DFT results

compound & symmetry & case & functional & remark & result \\
\hline
B on Si's site with added H near the interface of pseudomorphic Si0.75Ge0.25 on Si(001) & - & 0.7 Å into the Si0.75Ge0.25 from interface 1 & HSE06 hybrid DFT & one site in one model; the passivant doesn't stay bonded at the defect; this method missed its lab check & isotropic HFCC (1H) of the atom with the largest spin population, charge state -1 495.4 MHz \\
P42/nmc tetragonal Hf0.5Zr0.5O2 containing 6.25% strontium and 12.5% niobium on the metal sites & - & stress-free, one quasi-random Hf13Zr13Nb4Sr2O64 cell & r2SCAN+rVV10 & the tetragonal cell is distorted, and is tetragonal only on average & average effective coordination number of Nb 5.3; mean bond length around Nb 1.965 Å; average effective coordination number of Hf 6.3; mean bond length around Hf 2.123 Å; average effective coordination number of Zr 6.1; mean bond length around Zr 2.132 Å \\
(0001) face of ruthenium with 25% of its hcp hollows filled by oxygen in a 2×2 superstructure & - & Ti atom (bonded to 4 F, and to O of the surface) of intact adsorbed TiF4, coverage 0.99 per nm² & RPBE ΔSCF on r2SCAN+rVV10 geometries & its lab check passed, but had no case like this; its calibration, in a metal, may not carry over; a bond of the surface opens; less sure for a transition metal in a compound & binding energy of the Ti 2p3/2 photoemission line (zero at the Fermi level, calibrated using one measured line) 456.44 eV \\
non-crystalline In-Zn oxide of metal composition In:Zn = 1:2 & - & O atom (bonded to 2 In and 2 Zn; 3.35 Å from the defect) at interstitial H (charge +1; as a hydroxyl; nearest metals Zn at 2.3 Å, Zn at 2.4 Å, Zn at 2.6 Å, Zn at 2.6 Å and Zn at 2.6 Å) & r2SCAN meta-GGA & not checked against measurements; a learned potential made the glass; without the cell's charged background, about 0.2 eV higher per unit of positive charge; with the core hole its sign may differ & O 1s binding energy shift in the initial-state approximation, relative to the O mean in the pristine film 0.41 eV; initial-state O 1s core-level binding energy shift relative to the same atom in the defect-free structure 0.12 eV \\
SiH2I2(ads) → SiH2I(ads) + I(ads) on Si-terminated TaSi2(10-12), N(CH3)2-precovered at 3.9 nm⁻² & - & 1.53 nm² cell & harmonic transition-state theory on RPBE//rev-vdW-DF2 & the surface itself rearranges; the layer rearranges into a higher form than its reference, and a lower one may exist; an adsorbed state may be short-lived; only an estimate, as no saddle converged & log10 of the reverse rate constant in s⁻¹ at 300 °C, per site at unit coverages -4.7 \\
monoclinic HfO2 & P21/c & Ca on Hf's site next to interstitial Li, charge -1 & r2SCAN meta-GGA & - & q_Bader(O) for one atom 3.0 Å from the defect center -1.34 e; q_Bader(O) for one atom 3.3 Å from the defect center -1.35 e; mean Bader charge on 2 Hf atoms at 3.4 Å from the defect centre 2.63 e; q_Bader(O) for one atom 3.7 Å from the defect center -1.36 e; q_Bader(Hf) for one atom 3.8 Å from the defect center 2.62 e; q_Bader(Hf) for one atom 4.2 Å from the defect center 2.63 e \\
Hf0.25Zr0.75O2 in the tetragonal P42/nmc structure with Al replacing 6.25% of the cations, charge-balanced by vacancies on 1.56% of the O sites & - & stress-free, one quasi-random Zr23Hf7Al2O63 cell & r2SCAN+rVV10 & not checked against measurements & minimum pseudocubic lattice parameter 5.057 Å; b_pc (a_pc ≤ b_pc ≤ c_pc) 5.057 Å; long-axis lattice parameter of the pseudocubic cell 5.189 Å \\
amorphous In3GaZn2O8 capped with amorphous Al2O3 & - & In atom (bonded to 5 O at 2.06 to 2.34 Å; 5.3 Å from the defect's centre; 7.0 Å into the amorphous In3GaZn2O8 from the other interface) at an O vacancy with added N (charge +4; spin moment 1 μB; 6.9 Å into the amorphous In3GaZn2O8 from the interface) in a stack & HSE06 hybrid DFT & one small model of the interface; includes a wider rearrangement of the stack; an unsure alignment; atoms move off their sites & q_IAO(In) in the ground state 1.17 e \\
monolayer of AlGaSe3 adopting the α-In2Se3 structure, layer sequence Se–Ga–Se–Al–Se from top to bottom & - & the polar form is the one with its fourfold metal below, uniform polarization reversal at fixed lattice, starting with the fourfold metal below and sixfold above, s is the path length over all atoms & r2SCAN+rVV10 & not checked against measurements & electrostatic potential jump across the slab at s = 2.46 Å, top minus bottom vacuum 0.04 V; electrostatic potential jump across the slab at s = 2.79 Å, top minus bottom vacuum 0.38 V; electrostatic potential jump across the slab at s = 3.15 Å, top minus bottom vacuum 0.82 V; electrostatic potential jump across the slab at s = 3.47 Å, top minus bottom vacuum 1.26 V; electrostatic potential jump across the slab at s = 3.78 Å, top minus bottom vacuum 1.57 V; electrostatic potential jump across the slab at s = 4.12 Å, top minus bottom vacuum 1.71 V \\
gallium nitride (GaN) & - & substitutional Be impurity at the Ga site adjacent to a N vacancy defect (Be(Ga)–v(N)), charge +1, spin 1/2, about C3v symmetry, nucleus: N with 1 Be at 1.71 Å and 3 Ga at 1.94 to 1.97 Å, 3.3 Å from the atom with the most spin, mean of 3 alike & HSE06 hybrid DFT & this charge is never the stable one & ¹⁴N principal hyperfine coupling constant (smallest in magnitude) 1.11 MHz; ¹⁴N principal hyperfine coupling constant (middle by magnitude) 1.12 MHz; ¹⁴N HFC tensor principal value of greatest magnitude 2.18 MHz; part of the ¹⁴N hyperfine constant a_iso due to core-electron spin polarization -0.25 MHz \\
β-silicon nitride & - & substitutional B impurity at the Si site adjacent to a substitutional O impurity at the N site (B(Si)–O(N)), on the N site with 3 Si neighbours at a mean 1.73 Å, net spin 0 μB at charge 0 and 1 μB at charge -1 & DD-r2SCAN & one charge is never the lowest (negative U) & trap level E_t − E_v (0/-) 6.15 eV; trap depth E_c − E_t (0/-) 0.81 eV \\
[Ce(H3SiO4)2(H2O)6]²⁺(aq) & - & dodecahedral, singlet, ligand bound by 2 O, protonated at O ×6; ligand, in any protonation state: silicate & B3LYP-D4/C-PCM with 12 explicit outer waters & - & mean Ce–O_ligand bond distance 2.131 Å; mean Ce–O(water) bond distance 2.546 Å; number of H-bonds donated to outer-shell waters 11; total number of HBs accepted from the outer solvating waters 5 \\
cubic diamond (carbon) & - & substitutional S adjacent to substitutional S (S(C)–S(C)), charge +1, spin 1/2, about C2h symmetry, nucleus: C with 4 C at 1.52 to 1.55 Å, 3.91 Å from the atom with the most spin, mean of 4 alike & HSE06 hybrid DFT & - & smallest-magnitude principal component of the carbon-13 HFC tensor 6.16 MHz; ¹³C hyperfine principal value A_2 (intermediate in magnitude) 6.22 MHz; largest-magnitude principal component of the carbon-13 HFC tensor 8.26 MHz; core-polarization contribution to the ¹³C isotropic hyperfine coupling constant -0.37 MHz \\
α-cristobalite SiO2(101) at a hydroxyl coverage of 4.9 nm⁻² (one OH per silanol Si) & - & reaction O-Ta(NMe2)4* + H2 → O-TaH(NMe2)3* + HNMe2 (co-reactant's ligand exchange; following O-H* + Ta(NMe2)5 → O-Ta(NMe2)4* + HNMe2; the grafted Ta is bonded to one O of the surface), 1.63 nm² cell & r2SCAN+rVV10 & - & equilibrium length of the product's newly created Ta-H bond 1.82 Å \\
InAl7N8 & Cm & Pb on Al's site, an ordered alloy, on the 2a site with 4 N neighbours at a mean 1.91 Å & r2SCAN meta-GGA & - & Bader charge of the Pb atom in charge state +1 1.59 e; Bader charge of the Pb atom in charge state 0 1.21 e; Bader charge of the Pb atom in charge state -1 0.95 e \\
SiC & P63mc & interstitial Ni at the C core of the Frank partial of vacancy type, 4H polytype, Burgers vector 1/4[0001], line along ⟨11-20⟩, fault plane (0001), lowest core structure found, one defect per 12.3 Å of line & r2SCAN meta-GGA & not checked against measurements & (+1/0) transition level above the bulk valence band maximum for the defect at the dislocation core 1.15 eV; Fermi level above the bulk VBM at which the defect in the bulk changes between charge states +1 and 0 0.23 eV \\
reactant complex of the gas-phase addition Mo((CH3)3CN)2(N(CH3)2)2 + CH3OH → Mo((CH3)3CNH)((CH3)3CN)(N(CH3)2)2(CH3O) & - & singlet & PW6B95-D3(BJ)//ωB97X-D3(BJ) & not checked against measurements & relative enthalpy at 298 K (vs. separated reactants) -25.4 kJ mol⁻¹ \\
hexagonal lanthanum oxide & P-3m1 & substitutional Fe impurity at the La site (Fe(La)), net spin 5 μB at charge 0 and 4 μB at charge -1 & r2SCAN meta-GGA & one vibration describes it poorly; such values missed their lab check & Huang–Rhys factor in charge state 0, starting from the geometry of charge state -1 30; effective phonon frequency ħΩ for charge state 0 in the 0/-1 configuration coordinate diagram 51 meV; Huang–Rhys factor in charge state -1, starting from the geometry of charge state 0 41; effective phonon frequency ħΩ for charge state -1 in the 0/-1 configuration coordinate diagram 23 meV \\
amorphous In-Ga-Zn oxide (In:Ga:Zn = 1:1:2) & - & O atom (neighbours Ga at 1.82 Å (which has 4 O), Zn at 1.93 Å (4 O), Ga at 1.93 Å (4 O); 2.91 Å from the defect) at an O vacancy (charge 0; the missing O was bonded to 2 In and 1 Ga; nearest metals Ga at 1.5 Å, In at 1.7 Å, In at 2.2 Å, Ga at 3.3 Å and Ga at 3.5 Å), 1 eV broadening, energy scale calibrated to ZnO's measured peak & LAK with a full core hole on r2SCAN geometries & not checked against measurements; a learned potential made the glass & O K-edge absorption intensity at the top of peak 1 of 2 (as a cross section) 0.98 Mb; maximum cross-section σ_max of O K-edge absorption peak 2 of 2 0.59 Mb \\
boron nitride (BN) & F-43m & PKA on the B sublattice, bonded to 4 N, 184-atom cell at 0 K, kicked about 3° off [-1-1-1], 68° from pointing at a bonded neighbour, on a line that passes 0.2 Å from the N atom 4.7 Å ahead, one trajectory after a recoil of 61.6 eV & RPBE on r2SCAN geometries & not checked against measurements & maximum potential energy along the trajectory relative to the perfect crystal 43.96 eV \\
excess Ru atom in non-crystalline ZnSnO3 & - & charge +4, Fermi level at mid-gap, mean over cells' lowest sites & r2SCAN+rVV10 on r2SCAN geometries & not checked against measurements; a learned potential made the glass; charge or spin leaves the guest in some cells & heat of solution relative to bulk Ru -0.86 eV; solution energy relative to an isolated Ru atom -7.53 eV \\
[Fe(C2H3N3)2(H2O)4]²⁺(aq) & - & octahedral, quintet, ligand bound by 2 ring N, protonated at ring N ×2; ligand, in any protonation state: 1,2,4-triazole & ωB97M-V/SMD//B3LYP-D4 with no outer waters & - & Fe–N(ring) WBI 0.20; smallest Wiberg bond order among the Fe–OH2 bonds 0.14; highest Wiberg bond index (WBI) between Fe and a coordinated water molecule 0.15 \\
adsorbate-free W (110) facet & - & C atom (bonded to 3 H and C; one of 4 alike) of intact adsorbed Hf(NEtMe)4, coverage 0.67 per nm² & r2SCAN ΔSCF on r2SCAN+rVV10 geometries & not checked against measurements & initial-state part of the C 1s shift (relative to C bonded to 3 H and C in gaseous Hf(NEtMe)4, after adding the adsorbate-free surface's work function) 1.83 eV \\
OSG (SiCOH) with one methyl group per three Si atoms (modeled as Si30C10O55H30) & - & reaction Si-CH3 + HBr → Si-Br + CH4 of one molecule with one Si-CH3 bond, lowest found in a search over such bonds & r2SCAN on r2SCAN+rVV10 geometries & barely checked against measurements; the glass is a bond-switching model; probably about 0.2 eV too low, to judge by coupled cluster on molecules & relative TS energy ΔE_TS (w.r.t. the gas-phase reactant and guest-free glass) 1.55 eV \\
HZO (HfZrO4) & Pc & substitutional C impurity at the O site adjacent to a substitutional C impurity at the O site (C(O)–C(O)), polar orthorhombic phase, Hf and Zr in alternate (001) planes, charge +4, at a 4-fold site of O, C1 symmetry, local vibrational mode: the 2nd highest of 4 & r2SCAN meta-GGA & its lab check passed, but had no case like this; the structure may be metastable in r2SCAN & harmonic vibrational frequency shift on substituting ¹³C for both ¹²C atoms of the defect -32.1 1/cm \\
amorphous oxide with a metal composition of In:Ga:Zn = 1:3:6 & - & Zn atom (bonded to 4 O; 3.72 Å from the defect) at interstitial H (charge -1; as H on metal; nearest metals Ga at 1.6 Å, Ga at 2.0 Å, Ga at 2.9 Å, In at 3.0 Å and Zn at 3.3 Å) & HSE06 on r2SCAN geometries & such values missed their lab check; a learned potential made the glass; usually not the lowest form at this charge & zinc-67 quadrupolar coupling C_Q -16.5 MHz \\
luzonite Ga3AlAs4 & P-43m & P on Ga's site, an ordered alloy & HSE06 hybrid DFT & - & most positive thermodynamically stable charge state 2 e \\
amorphous oxide with a metal composition of In:Ga:Zn = 1:3:2 & - & H atom (of a hydroxyl; nearest O at 0.993 and 1.56 Å; its O has Zn at 1.91 Å (which has 4 O), Zn at 2.01 Å (4 O), Zn at 2.09 Å (5 O)) at interstitial H (charge +1; as a hydroxyl; nearest metals Ga at 2.3 Å, Zn at 2.4 Å, Zn at 2.4 Å, Ga at 2.7 Å and Zn at 2.7 Å) & r2SCAN meta-GGA & such values missed their lab check, which had only other elements; a learned potential made the glass & C_Q(²H) 0.196 MHz; quadrupolar asymmetry 0.08 \\
Si0.5Ge0.5(100)-(2×1), with one H on each dimer atom & - & etch step (*Si)GeF3 + HF(g) + H2O(g) → *SiH + GeF4(g) + H2O(g) (HF breaking the last Ge-Si back bond, with H2O as the proton's relay; once the site has reacted with 2 HF), at the Ge that starts bonded to F at 1.73, F at 1.75, F at 1.75 and Si at 2.39 Å, whose 2.39 Å bond breaks, 1.22 nm² cell & r2SCAN+rVV10 & one random arrangement of the alloy & change in zero-point energy from the adsorbed reactant to the transition state -0.10 eV; zero-point energy correction to the TS energy with respect to the isolated reactants 0.07 eV; ZPE contribution to E_coads of both molecules before reaction 0.17 eV \\
gaseous LaCl2(py) & - & name: dichloro(pyridine)lanthanum & ωB97M-V//ωB97X-D3(BJ) & not checked against measurements & electron affinity E(optimized neutral) − E(optimized anion) 1.88 eV \\
corundum (alumina) & - & Ni at an interstitial site (Ni(i)), charge +3, spin 1/2, about Ci symmetry, nucleus: O with 4 Al at 1.89 to 2.09 Å and 1 Ni at 1.98 Å, 1.98 Å from the atom with the most spin, mean of 2 alike & PBEsol on HSE06 geometries & - & Fermi contact hyperfine coupling a_iso of ¹⁷O -44.5 MHz; axial component of the ¹⁷O hyperfine tensor, (A∥ − A_iso)/2 -22.5 MHz; oxygen-17 quadrupole coupling constant (QCC) 2.41 MHz; spin density integrated over the atom's Voronoi cell 0.130 electrons \\
amorphous Ga-Zn oxide (Ga:Zn = 1:1) & - & hydroxyl's O at interstitial H (charge -1; with two electrons trapped on metals) & r2SCAN ΔSCF & a learned potential made the glass; some sites may ionize in a larger cell; most sites include a lasting rearrangement of the glass & 1-standard-deviation spread of the O 1s XPS chemical shift over 33 sites 0.44 eV \\